Simulation summary

Within vdW-DF2, the (11-20) surface of CuCrS2 [R3m] (3.5 Å film) is found to have a work function φ of 4.93 eV.